Computed values

HF-dosed hydroxylated monoclinic HfO$_{2}$(-111) slab with 2.3 terminal and 2.3 bridging OH nm⁻² and 6.1 HF nm⁻², recoil ejection of H2O from the surface, H$_{2}$O given 0.8847 eV along the outward surface normal as one unit, without covalent bonds to the substrate, O the outermost atom, 1.31 nm² cell, T = 0 K, one MD run / r2SCAN molecular dynamics (remark: may be off, as the trajectory didn't conserve energy well) / height gain of the H$_{2}$O after 17.8 fs: 0.53 Å / height gain of the H$_{2}$O after 37.3 fs: 1.02 Å / height gain of the H$_{2}$O after 61.3 fs: 1.52 Å / height gain of the H$_{2}$O after 91.3 fs: 2.02 Å